Calculated properties

AgCu3O2 in R-3m, #166, (0001)-oriented surface, 12.5-Å-thick slab by DFT-LDA -> IP 5.84 eV
Ni2In-type MnNiGe, (11-20)-oriented surface, 6.1-Å-thick slab by SevenNet-0 (machine-learned potential) -> specific surface energy 1.31 J/m2
HfSnO4 in Cmmm, #65 by LAK -> computed bandgap energy 3.30 eV
CoPtAl2 in Pmc21, #26 by DFT-LDA -> density of states within about 0.2 eV of the Fermi energy 0.576 states/eV per atom
ordered PbS0.5Se0.5 in R-3m, #166, (11-20)-oriented surface, 8.6-Å-thick slab by DFT (PBEsol) -> IP 4.64 eV
TiO2(B) in C2/m, (100) surface, 11.8 Å film by rigid-ion Morse (force field) -> specific surface energy 1.27 J/m2; vs lab value: TiO2 (rutile, P42/mnm): mean surface energy 2.2 J/m² (anhydrous surface)
Sn2GeSi5C4 in Pm, #6 by PET-MAD-S 1.6 (machine-learned potential) -> cell volume per atom 15.0 Å3/atom
W2Mo2S7Se in Cm, Sb substituting for S (site 4 of 7), 1 in 14 by PBE+D3(BJ) -> a-axis lattice constant 25.36 angstrom, unit-cell parameter b 3.174 angstrom, unit-cell parameter c 5.495 angstrom, doped-site bond distance d_avg, averaged over the 3 nearest neighbours 2.781 angstrom, lattice volume change on a per-atom basis 1.942 %
rhombohedral molybdenum(IV) sulfide, two-dimensional (2D) nanosheet, N = 4 layers by DFT-LDA -> m_h* (harmonic average over directions) 0.684 m₀
KRb2Bi in F-43m, #216 by PBE0 -> computed bandgap energy 1.33 eV
rutile vanadium dioxide in P42/mnm, #136, (100)-oriented surface, 4.6-Å-thick slab by DFT-LDA (remark: doubtful) -> density of states within about 0.2 eV of the Fermi energy 0.973 states/eV per atom
chalcopyrite CuAlS2 in I-42d, (110) surface, 9.4 Å film by HSE06 hybrid DFT -> conduction band minimum below the vacuum level 3.85 eV